Calculated properties

## Mo(CO)2 on the (110) surface of molybdenum precovered with 11.4 oxygen atoms per nm², in-plane cell area 1.75 nm²
rev-vdW-DF2 results
remark: the layer has a lower arrangement that the search missed
d_min(Mo_ads-Mo_surf): 2.57 Å
nearest-neighbour C_ads–Mo_surf distance: 2.55 Å
nearest-neighbour O_ads–Mo_surf distance: 2.35 Å
r_max(Mo–C), adsorbate-internal bonds: 2.02 Å
r_max(C–O), adsorbate-internal bonds: 1.22 Å